DFT results

Calculations on a Ga atom (with a share of the trapped electrons; neighbours O at 1.84, 1.98 and 2.01 Å; nearest metal Zn at 2.45 Å; 1.68 Å from the defect) at an O vacancy (charge 0; the missing O was bonded to 1 In, 1 Ga and 1 Zn; nearest metals Zn at 1.5 Å, Ga at 1.7 Å, In at 2.1 Å, Ga at 2.9 Å and Zn at 3.5 Å) in amorphous In-Ga-Zn oxide (In:Ga:Zn = 2:1:1) with r2SCAN (remark: not checked against measurements; a learned potential made the glass; with the core hole its sign may differ) yield an initial-state Ga 1s binding-energy shift (relative to its element's mean in the defect-free film) of 0.38 eV and an initial-state Ga 1s binding-energy shift (relative to the same atom without the defect) of 0.22 eV.

Calculations on Ga on Si's site next to interstitial H in α-quartz SiO2 (P3221) (net spin 0 μB at charge 0 and 1 μB at charge -1) with r2SCAN (remark: it has rearranged away from the named sites; one charge is never the lowest (negative U); one vibration describes it poorly; from an extrapolated curve; such barriers missed their lab check, and real ones can be far lower) yield a classical capture barrier from the configuration-coordinate curves (electron capture at charge 0) of 1.10 eV, a Marcus capture barrier (electron capture at charge 0) of 0.50 eV and a Marcus capture barrier (hole capture at charge -1) of 1.35 eV.

With r2SCAN molecular dynamics, we obtain for one impact of a neutral 25 eV Ar atom on (100)-oriented Si0.5Ge0.5 (2×1 surface reconstruction, termination of 1 Cl/dimer atom) (incident along the normal, on a line that passes 1.58 Å from Cl 1.9 Å above the top and 1.82 Å from Si 2.5 Å below the top, slab at 0 K, at the moment of the greatest force on the projectile) (remark: the total energy wasn't well conserved; one trajectory, not a mean) a kinetic energy of the projectile of 17.83 eV.

Calculations on an O atom (of a hydroxyl; neighbours Ga at 1.92 Å (which has 5 O), Ga at 2.02 Å (4 O); H at 0.969 Å; 0.97 Å from the defect) at interstitial H (charge -1; as a hydroxyl; nearest metals Ga at 2.4 Å, Ga at 2.5 Å, Ga at 2.9 Å, In at 3.1 Å and Ga at 3.3 Å) in amorphous mixed oxide of indium, gallium and zinc in the atomic proportions 1:4:1 with HSE06 ΔSCF on r2SCAN geometries (remark: a learned potential made the glass; metals trap two of the electrons, and in HSE06 such forms are almost never as stable as charge +1; without the cell's charged background, about 0.2 eV higher per unit of positive charge) yield a core-level O 1s binding-energy shift (relative to its element's mean in the defect-free film) of 0.49 eV.

Calculations on Fe at an interstitial site (Fe_{i}) in diamond cubic Si (minimum-energy configuration at every charge state) with r2SCAN yield an isotropic principal value of the elastic dipole (positive if it expands the crystal) (charge 0) of 0.1 eV.

With HSE06 (relaxed in HSE06), we obtain for amorphous indium gallium zinc oxide (In:Ga:Zn = 1:3:2 in atomic ratio) with interstitial oxygen (peroxide-type site, coordination in charge state 0: O_a (Ga 1.87 Å, Zn 2.05 Å), O_b (Zn 2.07 Å, In 2.14 Å)) (remark: a learned potential made the glass; not checked against measurements, and a related check on crystals missed; the RPA puts such levels lower in energy; one site in one model) a transition level below conduction band (0/-2) of 1.21 eV.

Calculations on dissociation of adsorbed CCCC into 2 adsorbed C2 on the Al-terminated RuAl(100) surface with optB88-vdW//rev-vdW-DF2 (remark: not checked against measurements) yield a reaction energy (each species adsorbed separately) of -0.01 eV.

Calculations on pseudomorphic Au/Rh(111) (3-monolayer film) with r2SCAN+rVV10 (remark: the slab's magnetism may be an artefact) yield a work function of 5.53 eV, a shortest distance from the first layer to substrate Rh of 2.87 Å, a Bader charge per atom of the first layer of -0.04 e, a magnitude of the top layer's Hirshfeld spin moment per atom of 0.00 μB and a top layer's d-band centre relative to the Fermi level of -3.85 eV.

Calculations on Hf(NMe2)4 adsorbed on Ru(0001), with a full layer of H in fcc hollows (coverage 0.99 per nm², intact) with RPA@PBEsol//r2SCAN+rVV10 (remark: not checked against measurements; partly dissociated, with a bond stretched by over 18%; a bond of the surface opens) yield an adsorption energy (negative if bound) of -1.36 eV.

Calculations on the gas-phase dissociative electron attachment e⁻ + SF5Cl → SF4Cl⁻ + F with B2GP-PLYP-D3(BJ)//ωB97X-D3(BJ) (remark: not checked against measurements) yield a thermochemical threshold energy at 0 K of -0.55 eV.

With HSE06, we obtain for N at an interstitial site (N_{i}) in 4H-SiC (4H polytype, charge 0, spin 1/2, about Cs symmetry, nucleus: Si with 4 C at 1.87 to 1.89 Å, 3.09 Å from the atom with the most spin) (remark: the isotropic part lacks core polarization) an isotropic ²⁹Si hyperfine coupling a of -8.57 MHz and an axial ²⁹Si hyperfine coupling b (A∥ = a + 2b) of -0.69 MHz.

Calculations on gaseous AlF3(SMe2)⁺ (doublet, in loosely held pieces, cation of: (dimethyl sulfide)trifluoroaluminium) with ωB97X-D3(BJ) yield a Hirshfeld charge on the Al atom of 0.89 e, a Hirshfeld charge on each F atom of -0.27 e, a Hirshfeld spin population on the Al atom of 0.00, a lowest Hirshfeld spin population on one F atom of 0.00 and a highest Hirshfeld spin population on one F atom of 0.02.

Calculations on splitting of SiCl2SiCl3* into SiCl3* + SiCl2* on the mixed cobalt/silicon-terminated CoSi(100) surface with harmonic transition-state theory on rev-vdW-DF2 (remark: this method missed its lab check on barriers; an adsorbate has partly split; the saddle has no imaginary mode on a rigid slab; the barrier may be far too high, as the path may not begin at the reactant's lowest pose) yield a log10 of the forward rate constant in s⁻¹ (200 °C) of 8.4, a log10 of the forward rate constant in s⁻¹ (300 °C) of 9.2 and a log10 of the forward rate constant in s⁻¹ (400 °C) of 9.7.

Calculations on a C atom (bonded to 3 H and N; one of 2 alike) of intact adsorbed SiMe3(NMe2) on bare Pnma-NiSi(010) (shortest cell edge along b) (surface coverage 0.89 nm⁻²) with PBEsol ΔSCF on r2SCAN+rVV10 geometries (remark: its lab check passed, but had no case like this; the thin slab distorts; the surface is metastable, as it has a lower form) yield a core-level C 1s binding energy (from the Fermi level, calibrated to one measured line) of 285.85 eV.

Calculations on an O atom (bonded to 1 In and 3 Zn at 1.94 to 2.17 Å) in amorphous indium zinc oxide with an atomic In:Zn ratio of 1:1 (pristine structure from quench run 4) with r2SCAN with semicore states (remark: such values missed their lab check; a learned potential made the glass) yield a quadrupole coupling C_Q of ¹⁷O of 3.61 MHz.

With r2SCAN, we obtain for Al impurity at the bcc-Mo Σ11(113)[1-10] STGB (Mo-site substitution at the loosest site, GB area per solute 0.99 nm²) (remark: this method missed its lab check) a segregation energy from a substitutional site in bulk Mo (negative if bound) of -0.17 eV.

With RPBE//rev-vdW-DF2, we obtain for the reaction H2* → 2 H* on Al/Sc-terminated Al3Sc(111) precovered with 13.8 Al per nm² (1.16 nm² cell) (remark: not checked against measurements) a reaction energy (each species adsorbed separately) of 0.35 eV.

With PBEsol on rescaled r2SCAN geometries, we obtain for a free-standing (110) slab, 0.7 nm thick, of cubic Nb (#229) (3 monolayers) (remark: not checked against measurements) an excess energy over the bulk crystal (0 K) of 0.736 eV/atom and an excess energy per nominal surface area (0 K) of 2.32 J/m².

With HSE06 on r2SCAN geometries, we obtain for a Zn atom (bonded to 3 O; 2.57 Å from the defect) at an O vacancy (charge 0; the missing O was bonded to 2 In and 2 Zn; nearest metals In at 2.1 Å, In at 2.1 Å, Zn at 2.5 Å, Zn at 2.6 Å and Ga at 3.7 Å) in low-density amorphous InGaZnO4 (5.24 g/cm³) (remark: such values missed their lab check; a learned potential made the glass; includes a lasting rearrangement of the glass) a quadrupole coupling C_Q of ⁶⁷Zn of 48.3 MHz.

With PBE0-D3(BJ)//ωB97X-D3(BJ), we obtain for the gas-phase dissociative electron attachment e⁻ + VOBr2 → VOBr + Br⁻ (remark: not checked against measurements) a thermochemical threshold energy at 0 K of 0.09 eV.

With r2SCAN+rVV10, we obtain for a freestanding Al2O3 thin film with (001) surfaces and 6 cation layers derived from the bulk θ structure (C2/m) (Miller indices referred to a 11.8 × 2.9 × 5.6 Å cell, 2×1 surface cell, 5 H2O adsorbed per 34 Å² cell on each surface) (remark: not checked against measurements; some molecules are loosely bound and turn easily; sensitive to the arrangement of H) a magnitude of the difference between its faces' vacuum levels of 0.01 eV and a change in ionisation energy from the bare film (from the bulk band edge, mean of both faces) of -1.72 eV.

Calculations on a Co atom (in C10H10Co2O4; bonded to 4 C and H, and to 2 Rh of the surface) of reacted dicobalt hexacarbonyl tert-butylacetylene (split into C10H10Co2O4 (on Rh) and 2 × CO (on Rh)) on pristine Rh(111) (surface coverage 1.01 nm⁻²) with RPBE ΔSCF on r2SCAN+rVV10 geometries (remark: not checked against measurements; other products may be lower; less sure for a transition metal in a compound) yield a core-level Co 2p3/2 binding-energy shift (relative to Co bonded to 5 C and Co in gaseous CCTBA, after adding the adsorbate-free surface's work function) of -2.86 eV.

Calculations on gaseous AcOMe (name: methyl acetate) with B2GP-PLYP-D3(BJ)//ωB97X-D3(BJ) (remark: not checked against measurements; the ion is at best metastable) yield an adiabatic electron affinity (the anion is in loosely held pieces) of -0.28 eV and an anion vertical detachment energy (the anion is in loosely held pieces) of 3.86 eV.

Calculations on tetragonal lanthanum nickel carbide (La2Ni5C3) (#127) (r2SCAN-relaxed structure) with r2SCAN + Boltzmann transport with a constant mean free path (remark: not checked against measurements) yield a transverse orbital magnetoresistance Δρ/ρ (averaged over three axes, with field times mean free path at 100 T nm) of 4.2 %, a transverse orbital magnetoresistance Δρ/ρ (averaged over three axes, with field times mean free path at 1000 T nm) of 110 %, a longitudinal orbital magnetoresistance Δρ/ρ (averaged over three axes, with field times mean free path at 100 T nm) of 1.6 % and a longitudinal orbital magnetoresistance Δρ/ρ (averaged over three axes, with field times mean free path at 1000 T nm) of 18 %.